Relaxed structures from a DFT study of a Ge vacancy near the interface of SiO2 on relaxed Si0.25Ge0.75(001)

They can include metastable forms and reference structures, such as a clean host or a free molecule. Learned potentials proposed many of the starting structures, and made any amorphous part.

A periodic cell (Ge69H4O72Si66, charge -2), relaxed in HSE06:
211
Lattice="11.2212 0 0 0 11.2212 0 0.0683 0.5976 30.4881" pbc="T T T"
O 10.554 5.573 0.117
O 11.132 0.284 0.388
Ge 6.65 1.172 0.529
Ge 1.675 7.44 0.53
O 5.383 9.282 0.476
O 3.566 11.095 0.472
Si 0.962 1.46 0.833
Si 4.825 4.827 0.766
Si 6.705 6.378 0.784
Si 9.646 4.488 0.927
Si 10.077 10.344 0.869
Si 5.888 8.37 1.756
Si 2.756 0.364 1.853
Ge 2.931 5.833 1.893
Ge 8.319 0.166 2.037
Ge 5.672 2.932 1.993
Ge 0.096 8.632 2.036
Ge 11.066 3.031 2.132
Ge 8.331 5.739 2.376
Ge 1.488 4.429 3.33
Ge 4.312 7.275 3.331
Ge 4.152 1.599 3.377
Ge 7.047 9.806 3.369
Ge 1.583 10.038 3.372
Ge 9.688 1.564 3.505
Ge 9.876 7.239 3.51
Ge 7.045 4.184 3.659
Ge 5.585 0.094 4.731
Ge 0.036 0.19 4.798
Si 2.796 3.026 4.789
Ge 5.58 5.739 4.845
Si 2.904 8.623 4.796
Ge 0.052 5.707 4.855
Si 8.495 8.613 4.885
Si 8.496 2.901 5.043
Ge 7.024 1.462 6.236
Ge 1.106 1.96 6.185
Si 4.145 4.384 6.211
Ge 7.132 7.107 6.191
Ge 1.494 7.185 6.176
Si 4.171 10.034 6.184
Si 9.844 10.022 6.217
Si 10.171 4.027 6.299
Ge 2.684 0.33 7.547
Ge 5.589 2.966 7.551
Ge 8.63 5.597 7.597
Ge 0.027 8.599 7.562
Ge 5.626 8.6 7.574
Ge 8.544 0.214 7.693
Ge 2.733 5.681 7.676
Ge 10.076 1.911 8.762
Ge 1.151 4.057 8.774
Ge 4.163 1.627 9.023
Ge 7.074 4.309 9.002
Ge 4.184 7.187 8.957
Ge 9.863 7.167 9.021
Ge 1.413 10.027 9.005
Ge 7.069 9.979 8.982
Ge 11.169 0.263 10.337
Ge 0.055 5.663 10.346
Si 8.514 2.92 10.351
Si 2.775 3.078 10.351
Ge 5.607 5.768 10.355
Si 2.842 8.611 10.375
Si 8.431 8.588 10.377
Ge 5.621 11.389 10.383
Si 9.803 4.344 11.746
Si 4.191 4.378 11.736
Ge 1.431 7.152 11.716
Si 4.224 9.979 11.742
Si 9.805 10.002 11.69
Ge 1.459 1.627 11.755
Ge 7.078 1.617 11.762
Ge 7.024 7.188 11.756
Ge 11.171 8.566 13.04
Ge 5.641 3.07 13.131
Ge 8.42 5.731 13.132
Ge 2.889 11.405 13.134
Ge 11.231 3.023 13.182
Ge 2.824 5.741 13.179
Ge 5.577 8.585 13.173
Ge 8.467 11.37 13.155
Ge 1.38 9.964 14.396
Ge 9.827 7.12 14.525
Ge 4.327 1.628 14.56
Ge 9.832 1.612 14.602
Ge 4.127 7.205 14.627
Ge 7.079 9.933 14.565
Ge 1.436 4.359 14.695
Ge 6.987 4.465 14.665
Si 8.504 8.544 15.924
Si 2.645 8.611 15.912
Ge 0.077 11.364 15.927
Si 2.868 2.893 16.027
Si 8.421 3.022 15.968
Ge 5.748 11.385 15.98
Ge 11.234 5.842 16.105
Ge 5.561 5.933 16.128
Ge 3.756 10.393 17.014
Si 2.031 0.884 17.106
Si 10.309 9.534 17.094
Si 7.209 1.564 17.33
Si 0.817 7.848 17.251
Si 4.256 4.308 17.362
Si 7.061 7.395 17.416
Ge 9.902 4.221 17.454
H 10.918 3.188 17.973
O 8.388 0.929 18.325
O 7.749 6.3 18.398
Si 5.537 2.683 18.513
O 3.309 5.074 18.518
O 6.492 8.552 18.464
H 3.951 10.039 18.49
O 9.895 9.976 18.639
O 1.85 0.841 18.776
O 1 7.708 18.912
O 4.358 1.623 18.96
Si 8.884 5.497 19.208
Si 9.006 11.098 19.377
Si 2.93 1.599 19.706
O 0.905 5.224 19.675
Si 2.395 4.633 19.772
O 9.942 6.587 19.806
O 2.292 3.054 19.9
O 6.184 3.187 19.918
Si 6.662 9.161 19.948
Si 0.32 6.703 19.975
O 7.726 10.367 20.06
O 9.965 0.622 20.483
O 8.147 4.814 20.497
O 5.224 9.701 20.5
Si 6.705 4.262 20.974
O 7.139 8.007 21.003
O 5.591 5.431 21.073
O 3.204 0.992 21.168
O 2.993 5.147 21.173
O 3.99 7.525 21.299
O 0.66 7.154 21.492
Si 4.232 5.987 21.722
Si 4.441 9.009 21.742
Si 10.58 11.485 21.945
O 3.15 9.845 22.215
O 10.087 9.974 22.195
O 0.97 11.474 22.181
O 6.856 3.492 22.378
Si 2.577 11.36 22.369
Si 6.944 8.001 22.608
O 5.559 8.809 22.927
O 9.946 1.263 23.041
Si 0.505 6.907 23.073
O 6.898 6.494 23.174
O 4.218 5.834 23.332
O 11.009 5.498 23.401
O 8.169 8.677 23.359
Si 9.679 9.154 23.506
O 10.769 8.012 23.736
O 3.111 0.667 23.807
O 1.927 6.985 23.82
Si 6.586 3.053 23.897
O 5.227 2.207 24.057
O 7.751 2.032 24.342
Si 9.359 1.965 24.368
O 9.903 3.459 24.412
Si 3.209 6.302 24.507
Si 10.145 5.01 24.676
Si 7.168 5.926 24.667
O 6.562 4.422 24.782
O 8.764 5.829 24.849
O 9.644 10.067 24.8
Si 4.106 1.382 24.873
O 2.812 5.011 25.373
O 3.929 7.389 25.454
O 9.807 1.209 25.726
O 3.234 2.454 25.694
O 6.517 6.985 25.716
O 10.978 5.2 26.034
Si 10.217 10.897 26.02
O 4.77 11.579 25.953
O 0.608 10.759 26.106
Si 3.243 3.879 26.433
Si 5.187 7.593 26.454
O 5.222 9.161 26.866
O 4.672 4.205 27.099
Si 4.511 10.585 27.229
O 2.902 10.435 27.344
O 9.585 10.292 27.375
Si 1.422 11.026 27.489
O 2.206 3.827 27.639
Si 10.744 5.096 27.625
O 1.322 1.382 27.762
O 5.008 6.718 27.798
O 9.242 5.593 27.976
O 10.955 3.559 28.132
Si 5.259 5.176 28.249
O 6.824 4.788 28.338
O 0.605 6.084 28.317
Si 1.179 2.854 28.392
Si 10.316 9.744 28.716
O 0.646 10.242 28.666
O 5.02 11.15 28.67
O 10.38 8.148 28.852
Si 8.086 5.446 29.1
Si 0.198 7.083 29.54
O 4.557 4.98 29.682
H 7.385 2.314 29.754
O 7.543 6.836 29.77
O 1.548 2.785 29.945
O 9.514 10.358 29.958
O 8.677 4.478 30.269
Si 5.09 11.325 30.322
H 2.712 9.065 30.432

A periodic cell (Ge69H4O72Si66, charge -2, net moment 2 μB), relaxed in HSE06:
211
Lattice="11.2212 0 0 0 11.2212 0 0.0683 0.5976 30.4881" pbc="T T T"
O 10.562 5.541 0.115
O 11.135 0.332 0.36
O 5.368 9.273 0.461
O 3.582 11.119 0.507
Ge 6.663 1.175 0.577
Ge 1.665 7.431 0.557
Si 4.795 4.822 0.764
Si 6.681 6.374 0.773
Si 0.972 1.484 0.855
Si 9.64 4.476 0.935
Si 10.088 10.395 0.869
Si 5.878 8.372 1.744
Si 2.75 0.373 1.886
Ge 2.894 5.791 1.919
Ge 5.609 2.923 2.002
Ge 0.113 8.695 2.028
Ge 8.376 0.22 2.102
Ge 11.056 3.028 2.171
Ge 8.317 5.746 2.357
Ge 4.298 7.257 3.299
Ge 7.046 9.833 3.337
Ge 4.068 1.657 3.449
Ge 1.486 4.358 3.416
Ge 9.856 7.296 3.436
Ge 1.545 10.101 3.429
Ge 9.807 1.547 3.646
Ge 7.006 4.18 3.609
Ge 5.565 0.103 4.685
Si 2.917 8.628 4.74
Ge 5.556 5.734 4.808
Ge 0.028 5.794 4.766
Si 8.479 8.633 4.846
Si 2.621 2.894 5.015
Si 8.453 2.94 4.992
Ge 0.287 0.363 5.106
Si 4.13 4.339 6.134
Ge 1.474 7.227 6.123
Ge 7.071 7.162 6.121
Si 4.208 9.991 6.146
Si 9.892 10.023 6.109
Ge 6.999 1.487 6.188
Si 9.91 4.351 6.188
Ge 0.274 2.826 7.265
Ge 2.691 0.248 7.36
Ge 5.563 2.964 7.522
Ge 5.636 8.603 7.526
Ge 11.228 8.61 7.53
Ge 8.481 5.745 7.56
Ge 2.829 5.766 7.551
Ge 8.495 11.342 7.555
Ge 4.136 1.554 8.92
Ge 9.938 1.626 8.859
Ge 1.411 4.303 8.91
Ge 7.053 4.317 8.948
Ge 1.469 9.993 8.933
Ge 4.224 7.202 8.95
Ge 9.836 7.194 8.978
Ge 7.064 9.966 8.968
Si 2.84 2.999 10.345
Si 8.514 2.957 10.306
Ge 5.616 5.748 10.341
Ge 11.222 5.711 10.344
Ge 0.022 11.381 10.345
Ge 5.612 11.382 10.34
Si 2.855 8.596 10.352
Si 8.435 8.589 10.366
Ge 1.464 1.606 11.747
Ge 7.095 1.597 11.713
Si 9.824 4.321 11.733
Si 4.212 4.359 11.723
Ge 1.454 7.144 11.703
Ge 7.03 7.179 11.737
Si 4.237 9.966 11.719
Si 9.817 9.968 11.693
Ge 11.185 8.541 13.039
Ge 5.67 3.049 13.105
Ge 8.429 5.719 13.108
Ge 2.906 11.387 13.116
Ge 8.483 11.363 13.133
Ge 11.245 3.003 13.175
Ge 2.831 5.713 13.163
Ge 5.586 8.574 13.156
Ge 1.394 9.95 14.385
Ge 4.349 1.608 14.538
Ge 9.837 7.096 14.517
Ge 7.092 9.922 14.544
Ge 9.841 1.596 14.593
Ge 7.001 4.452 14.644
Ge 4.136 7.187 14.606
Ge 1.449 4.341 14.688
Si 8.514 8.531 15.909
Si 2.656 8.592 15.898
Ge 0.09 11.347 15.916
Si 2.889 2.873 16.007
Si 8.429 3.01 15.954
Ge 5.765 11.371 15.967
Ge 11.244 5.824 16.098
Ge 5.574 5.918 16.108
Ge 3.772 10.373 16.997
Si 2.049 0.865 17.091
Si 10.318 9.52 17.085
Si 0.828 7.833 17.244
Si 7.221 1.554 17.323
Si 4.27 4.292 17.344
Ge 9.909 4.204 17.445
Si 7.071 7.383 17.404
H 10.925 3.165 17.95
O 8.407 0.923 18.31
O 7.76 6.281 18.376
Si 5.546 2.671 18.508
O 3.318 5.068 18.488
O 6.502 8.533 18.457
H 3.967 10.019 18.472
O 9.902 9.966 18.627
O 1.867 0.826 18.759
O 4.373 1.603 18.948
O 1.007 7.695 18.902
Si 8.889 5.48 19.2
Si 9.016 11.089 19.369
O 0.916 5.209 19.648
Si 2.943 1.587 19.693
Si 2.409 4.625 19.747
O 9.951 6.569 19.788
O 2.309 3.046 19.866
O 6.179 3.189 19.911
Si 6.667 9.151 19.941
Si 0.329 6.684 19.965
O 7.727 10.361 20.037
O 9.97 0.61 20.478
O 8.148 4.801 20.486
O 5.226 9.69 20.484
Si 6.703 4.261 20.972
O 7.15 8.008 21.003
O 3.007 5.139 21.146
O 5.6 5.44 21.064
O 3.207 0.992 21.159
O 3.985 7.523 21.289
O 0.668 7.121 21.482
Si 4.235 5.986 21.713
Si 4.44 9.007 21.731
Si 10.582 11.482 21.946
O 3.151 9.847 22.2
O 10.096 9.969 22.195
O 0.973 11.479 22.174
O 6.844 3.492 22.374
Si 2.581 11.363 22.366
Si 6.947 8.009 22.609
O 5.556 8.811 22.915
O 9.941 1.259 23.037
Si 0.507 6.883 23.067
O 6.907 6.503 23.173
O 4.214 5.83 23.32
O 11.024 5.473 23.406
O 8.161 8.706 23.36
Si 9.684 9.148 23.507
O 10.751 7.981 23.707
O 3.116 0.668 23.801
O 1.929 6.986 23.811
Si 6.579 3.058 23.899
O 5.22 2.216 24.066
O 7.744 2.032 24.331
Si 9.351 1.958 24.368
O 9.899 3.45 24.419
Si 3.211 6.303 24.504
Si 10.149 5 24.683
Si 7.174 5.933 24.669
O 6.565 4.43 24.777
O 8.771 5.828 24.841
O 9.687 10.043 24.81
Si 4.098 1.385 24.882
O 2.811 5.015 25.37
O 3.939 7.393 25.44
O 9.785 1.193 25.722
O 3.216 2.457 25.69
O 6.523 6.998 25.711
O 10.975 5.193 26.042
Si 10.223 10.892 26.035
O 4.758 11.582 25.962
O 0.615 10.791 26.132
Si 3.235 3.881 26.434
Si 5.188 7.599 26.454
O 5.212 9.166 26.875
O 4.669 4.199 27.091
Si 4.507 10.594 27.25
O 9.585 10.284 27.384
O 2.899 10.444 27.371
Si 1.421 11.041 27.524
O 2.201 3.839 27.64
Si 10.739 5.107 27.637
O 1.329 1.394 27.813
O 5.008 6.711 27.786
O 9.231 5.593 27.975
O 10.959 3.576 28.157
Si 5.254 5.169 28.247
O 6.817 4.774 28.337
O 0.59 6.119 28.308
Si 1.184 2.875 28.424
Si 10.304 9.756 28.743
O 0.639 10.24 28.684
O 5.021 11.171 28.682
O 10.352 8.162 28.904
Si 8.077 5.437 29.102
Si 0.188 7.09 29.56
O 4.54 4.982 29.673
H 7.365 2.341 29.794
O 7.522 6.827 29.761
O 1.563 2.836 29.975
O 9.502 10.407 29.966
O 8.672 4.471 30.27
Si 5.096 11.337 30.343
H 2.733 9.023 30.451

A periodic cell (Ge69H4O72Si66, charge -3, net moment 1 μB), relaxed in HSE06:
211
Lattice="11.2212 0 0 0 11.2212 0 0.0683 0.5976 30.4881" pbc="T T T"
O 10.535 5.561 0.087
O 11.137 0.322 0.357
Ge 6.678 1.18 0.542
Ge 1.669 7.436 0.546
O 5.376 9.287 0.468
O 3.576 11.126 0.452
Si 4.803 4.833 0.767
Si 6.688 6.387 0.776
Si 0.973 1.477 0.858
Si 9.638 4.485 0.928
Si 10.09 10.387 0.878
Si 5.886 8.381 1.753
Si 2.769 0.36 1.861
Ge 2.896 5.801 1.914
Ge 5.633 2.923 1.976
Ge 0.12 8.687 2.032
Ge 8.367 0.223 2.086
Ge 11.054 3.041 2.151
Ge 8.321 5.752 2.361
Ge 4.304 7.262 3.307
Ge 7.058 9.834 3.348
Ge 4.093 1.656 3.405
Ge 1.509 4.347 3.4
Ge 1.56 10.105 3.409
Ge 9.866 7.29 3.455
Ge 9.801 1.544 3.614
Ge 7.006 4.185 3.61
Ge 5.555 0.099 4.687
Si 2.922 8.644 4.748
Ge 5.535 5.712 4.822
Ge 0.043 5.768 4.772
Si 8.51 8.657 4.865
Si 2.56 2.785 4.96
Si 8.46 2.932 4.982
Ge 0.372 0.476 5.055
Si 4.079 4.274 6.09
Ge 1.477 7.227 6.122
Ge 7.073 7.165 6.112
Si 9.951 10.079 6.084
Ge 6.999 1.486 6.185
Si 9.938 4.306 6.205
Si 4.166 10.035 6.177
Ge 0.273 2.748 7.338
Ge 2.597 0.348 7.357
Ge 5.541 2.949 7.515
Ge 2.82 5.733 7.533
Ge 0.023 8.634 7.527
Ge 5.621 8.609 7.517
Ge 8.505 11.341 7.549
Ge 8.489 5.732 7.552
Ge 4.133 1.528 8.933
Ge 9.906 1.62 8.909
Ge 1.4 4.29 8.925
Ge 7.044 4.306 8.936
Ge 4.213 7.185 8.935
Ge 1.5 9.999 8.943
Ge 9.845 7.198 8.963
Ge 7.066 9.961 8.96
Si 8.485 2.953 10.332
Ge 5.611 5.74 10.333
Ge 11.221 5.715 10.348
Ge 5.62 11.378 10.347
Si 2.85 2.995 10.353
Si 2.851 8.578 10.358
Si 8.438 8.583 10.36
Ge 11.239 11.36 10.356
Ge 1.461 1.601 11.745
Ge 7.084 1.588 11.737
Si 9.817 4.322 11.735
Si 4.211 4.357 11.732
Ge 1.452 7.136 11.716
Ge 7.028 7.172 11.731
Si 4.241 9.953 11.717
Si 9.813 9.958 11.704
Ge 11.184 8.534 13.049
Ge 5.659 3.045 13.12
Ge 8.424 5.716 13.111
Ge 2.904 11.379 13.113
Ge 8.483 11.357 13.144
Ge 11.242 2.998 13.175
Ge 2.829 5.704 13.173
Ge 5.586 8.565 13.158
Ge 1.393 9.948 14.39
Ge 4.338 1.602 14.546
Ge 9.833 7.091 14.523
Ge 9.841 1.591 14.598
Ge 4.134 7.183 14.611
Ge 7.089 9.914 14.551
Ge 1.447 4.331 14.694
Ge 6.997 4.448 14.65
Si 8.511 8.526 15.917
Si 2.655 8.589 15.903
Ge 0.091 11.345 15.925
Si 2.881 2.863 16.02
Si 8.427 3.005 15.958
Ge 5.759 11.363 15.972
Ge 11.243 5.818 16.102
Ge 5.571 5.916 16.116
Ge 3.767 10.368 17.01
Si 2.046 0.858 17.106
Si 10.318 9.515 17.087
Si 0.827 7.829 17.244
Si 7.217 1.547 17.322
Si 4.266 4.289 17.347
Ge 9.905 4.202 17.449
Si 7.066 7.38 17.41
H 10.915 3.166 17.974
O 8.402 0.919 18.318
O 7.753 6.285 18.396
Si 5.547 2.67 18.506
O 3.317 5.06 18.502
O 6.498 8.535 18.465
H 3.959 10.014 18.486
O 9.901 9.958 18.634
O 1.865 0.822 18.779
O 1.01 7.693 18.907
O 4.375 1.607 18.965
Si 8.89 5.48 19.202
Si 9.016 11.085 19.369
Si 2.944 1.587 19.704
O 0.913 5.207 19.664
Si 2.406 4.621 19.757
O 9.95 6.57 19.795
O 2.305 3.043 19.89
O 6.189 3.188 19.909
Si 6.669 9.152 19.946
Si 0.328 6.686 19.967
O 7.731 10.359 20.05
O 9.974 0.606 20.477
O 8.154 4.805 20.496
O 5.231 9.694 20.497
Si 6.708 4.259 20.97
O 7.15 8.008 21.008
O 5.599 5.433 21.067
O 3.21 0.991 21.172
O 3.004 5.142 21.156
O 3.992 7.523 21.296
O 0.665 7.13 21.485
Si 4.237 5.983 21.716
Si 4.444 9.006 21.74
Si 10.583 11.478 21.944
O 3.154 9.844 22.211
O 10.093 9.967 22.197
O 0.973 11.472 22.18
O 6.85 3.489 22.372
Si 2.582 11.36 22.373
Si 6.949 8.005 22.613
O 5.56 8.809 22.924
O 9.941 1.258 23.032
Si 0.508 6.89 23.068
O 6.905 6.497 23.172
O 4.217 5.826 23.324
O 11.023 5.48 23.405
O 8.165 8.697 23.366
Si 9.684 9.15 23.513
O 10.757 7.989 23.717
O 3.113 0.668 23.808
O 1.932 6.988 23.807
Si 6.583 3.054 23.895
O 5.22 2.215 24.053
O 7.744 2.024 24.329
Si 9.352 1.959 24.361
O 9.889 3.456 24.397
Si 3.211 6.303 24.504
Si 10.148 5.001 24.68
Si 7.174 5.929 24.669
O 6.57 4.424 24.776
O 8.772 5.832 24.838
O 9.68 10.053 24.81
Si 4.102 1.39 24.88
O 2.805 5.018 25.369
O 3.939 7.396 25.434
O 9.798 1.203 25.715
O 3.225 2.467 25.686
O 6.521 6.995 25.706
O 10.973 5.181 26.038
Si 10.229 10.9 26.033
O 4.771 11.589 25.953
O 0.621 10.788 26.117
Si 3.236 3.888 26.437
Si 5.188 7.602 26.449
O 5.22 9.172 26.851
O 4.669 4.216 27.087
Si 4.517 10.597 27.24
O 2.907 10.451 27.349
O 9.591 10.303 27.383
Si 1.429 11.045 27.51
O 2.2 3.84 27.639
Si 10.737 5.103 27.637
O 1.333 1.4 27.782
O 5.003 6.723 27.782
O 9.229 5.59 27.964
O 10.958 3.569 28.148
Si 5.254 5.182 28.25
O 6.817 4.792 28.324
O 0.593 6.111 28.299
Si 1.184 2.871 28.421
Si 10.315 9.761 28.738
O 0.648 10.251 28.671
O 5.04 11.161 28.665
O 10.371 8.164 28.858
Si 8.077 5.449 29.101
Si 0.194 7.095 29.547
H 7.394 2.306 29.746
O 4.54 4.995 29.67
O 7.525 6.841 29.753
O 1.564 2.818 29.965
O 9.513 10.392 29.966
O 8.664 4.479 30.263
Si 5.106 11.344 30.332
H 2.718 9.034 30.416

A periodic cell (Ge69H4O72Si66, charge -4), relaxed in HSE06:
211
Lattice="11.2212 0 0 0 11.2212 0 0.0683 0.5976 30.4881" pbc="T T T"
O 10.523 5.551 0.078
O 11.149 0.327 0.351
O 3.577 11.139 0.431
O 5.367 9.287 0.472
Ge 6.691 1.177 0.554
Ge 1.668 7.426 0.574
Si 4.799 4.826 0.78
Si 6.681 6.383 0.783
Si 0.982 1.478 0.874
Si 9.635 4.48 0.94
Si 10.105 10.397 0.892
Si 5.886 8.377 1.757
Si 2.78 0.349 1.861
Ge 2.889 5.779 1.939
Ge 5.633 2.915 1.986
Ge 8.384 0.231 2.106
Ge 0.132 8.7 2.056
Ge 11.051 3.036 2.165
Ge 8.317 5.753 2.37
Ge 4.31 7.248 3.31
Ge 7.069 9.828 3.347
Ge 4.097 1.634 3.413
Ge 1.498 4.323 3.442
Ge 1.583 10.118 3.432
Ge 9.874 7.289 3.463
Ge 7.004 4.176 3.619
Ge 9.819 1.546 3.652
Si 2.946 8.636 4.749
Ge 5.563 11.295 4.692
Ge 5.529 5.697 4.827
Ge 0.024 5.759 4.795
Si 8.521 8.661 4.87
Si 2.553 2.73 4.992
Si 8.463 2.949 4.996
Ge 0.424 0.517 5.114
Si 4.068 4.256 6.102
Ge 1.48 7.226 6.116
Ge 7.073 7.164 6.116
Si 9.963 10.092 6.094
Ge 7.003 1.482 6.179
Si 4.205 9.994 6.201
Si 9.903 4.335 6.261
Ge 2.622 0.335 7.225
Ge 0.252 2.737 7.227
Ge 5.54 2.938 7.52
Ge 2.802 5.721 7.539
Ge 0.033 8.638 7.53
Ge 5.642 8.586 7.51
Ge 8.465 5.756 7.553
Ge 8.509 11.351 7.558
Ge 4.107 1.496 8.895
Ge 9.91 1.667 8.882
Ge 1.347 4.262 8.886
Ge 7.036 4.312 8.936
Ge 4.208 7.182 8.928
Ge 1.534 10.03 8.898
Ge 9.842 7.206 8.963
Ge 7.064 9.961 8.958
Si 2.831 2.987 10.309
Si 8.478 2.954 10.327
Ge 5.598 5.738 10.33
Ge 11.221 5.711 10.335
Si 2.843 8.59 10.339
Ge 0.023 11.377 10.31
Ge 5.607 11.384 10.332
Si 8.44 8.592 10.358
Ge 1.457 1.601 11.725
Ge 7.074 1.59 11.726
Si 4.191 4.346 11.709
Si 9.811 4.327 11.727
Ge 1.447 7.142 11.699
Ge 7.024 7.173 11.721
Si 4.238 9.953 11.707
Si 9.824 9.975 11.682
Ge 11.183 8.544 13.034
Ge 5.646 3.045 13.107
Ge 8.421 5.72 13.105
Ge 5.583 8.568 13.149
Ge 2.899 11.38 13.1
Ge 8.484 11.363 13.128
Ge 11.24 3 13.161
Ge 2.821 5.705 13.157
Ge 1.389 9.951 14.384
Ge 4.329 1.605 14.538
Ge 9.831 7.102 14.513
Ge 7.09 9.917 14.539
Ge 9.839 1.595 14.588
Ge 6.987 4.45 14.638
Ge 4.128 7.183 14.599
Ge 1.443 4.333 14.683
Si 8.42 3.007 15.947
Si 8.509 8.532 15.915
Si 2.652 8.59 15.897
Ge 0.088 11.35 15.922
Si 2.873 2.867 16.018
Ge 5.759 11.368 15.961
Ge 11.241 5.826 16.091
Ge 5.566 5.92 16.11
Ge 3.767 10.371 17.002
Si 2.044 0.859 17.104
Si 10.317 9.519 17.085
Si 0.823 7.833 17.241
Si 7.215 1.55 17.316
Si 4.262 4.291 17.34
Ge 9.898 4.209 17.434
Si 7.063 7.385 17.407
H 10.905 3.177 17.974
O 8.398 0.928 18.326
O 7.746 6.296 18.405
Si 5.545 2.673 18.496
O 3.319 5.059 18.507
O 6.498 8.54 18.471
H 3.96 10.021 18.48
O 9.9 9.963 18.637
O 1.867 0.819 18.782
O 1.008 7.692 18.91
O 4.378 1.608 18.972
Si 8.887 5.481 19.194
Si 9.015 11.089 19.368
Si 2.944 1.586 19.702
O 0.913 5.204 19.67
Si 2.407 4.619 19.757
O 9.948 6.566 19.8
O 2.305 3.041 19.898
O 6.182 3.196 19.903
Si 6.672 9.156 19.947
Si 0.326 6.683 19.964
O 7.733 10.365 20.058
O 9.975 0.607 20.482
O 8.154 4.805 20.495
O 5.234 9.698 20.505
Si 6.707 4.262 20.963
O 7.154 8.015 21.015
O 5.602 5.439 21.071
O 3.208 0.991 21.174
O 3.005 5.141 21.158
O 3.992 7.525 21.3
O 0.662 7.124 21.487
Si 4.237 5.984 21.716
Si 4.446 9.008 21.744
Si 10.583 11.477 21.947
O 3.156 9.844 22.217
O 10.092 9.966 22.203
O 0.973 11.469 22.188
O 6.845 3.487 22.366
Si 2.583 11.361 22.376
Si 6.952 8.008 22.619
O 5.56 8.808 22.931
O 9.943 1.257 23.037
Si 0.506 6.884 23.069
O 6.912 6.5 23.174
O 4.218 5.827 23.325
O 11.023 5.474 23.413
O 8.163 8.702 23.379
Si 9.686 9.149 23.519
O 10.755 7.983 23.717
O 3.114 0.669 23.81
O 1.93 6.982 23.81
Si 6.581 3.054 23.89
O 5.217 2.218 24.053
O 7.741 2.022 24.323
Si 9.349 1.957 24.366
O 9.885 3.453 24.404
Si 3.211 6.298 24.506
Si 10.148 4.999 24.691
Si 7.175 5.93 24.671
O 6.572 4.424 24.771
O 8.772 5.832 24.843
O 9.694 10.051 24.817
Si 4.104 1.388 24.885
O 2.807 5.009 25.366
O 3.936 7.39 25.438
O 9.787 1.2 25.72
O 3.228 2.462 25.693
O 6.519 6.994 25.705
O 4.781 11.587 25.95
O 10.973 5.178 26.047
Si 10.234 10.901 26.044
O 0.625 10.804 26.122
Si 3.238 3.886 26.444
Si 5.186 7.599 26.453
O 5.218 9.169 26.847
O 4.672 4.217 27.087
Si 4.525 10.599 27.244
O 2.913 10.46 27.343
O 9.599 10.301 27.392
Si 1.435 11.053 27.519
O 2.201 3.842 27.643
Si 10.737 5.105 27.651
O 1.337 1.406 27.794
O 5.003 6.719 27.784
O 9.226 5.585 27.967
O 10.962 3.57 28.157
O 6.819 4.789 28.321
Si 5.256 5.178 28.259
O 0.594 6.116 28.302
Si 1.188 2.876 28.439
O 0.658 10.249 28.671
O 5.054 11.159 28.663
Si 10.324 9.761 28.753
O 10.376 8.165 28.864
Si 8.075 5.445 29.111
Si 0.197 7.095 29.563
H 7.399 2.294 29.748
O 4.54 4.99 29.674
O 7.518 6.836 29.753
O 1.572 2.829 29.978
O 9.526 10.399 29.976
O 8.66 4.473 30.269
Si 5.115 11.347 30.339
H 2.72 9.008 30.42
